* tetragonal AgCuHgSnS4 (space group I-4, no. 82): GW (G0W0@HSE06) Z factor at the valence band edge 0.73, spectral weight of the quasiparticle peak at the CBM 0.77
* orthorhombic Ca3Mg4Rh4 (space group Immm, no. 71): r2SCAN enthalpy of formation -0.33 eV atom⁻¹
* hexagonal LaAgSn (space group P-6m2, no. 187): r2SCAN Fermi-level DOS including spin-orbit effects 0.70 per eV per atom
* C30H26Co3O16 (space group P-1): r2SCAN+rVV10 in-plane effective electron mass m*e,∥ 16 m_0, density of states effective mass for electrons 8.2 m_0, 300 K effective density of conduction-band states NC 5.9e+20 per cm³, energy offset of the next same-spin conduction band 0.11 eV, absolute energy difference between the majority- and minority-spin conduction band edges 0.01 eV, effective hole mass for density of states calculations 12 m_0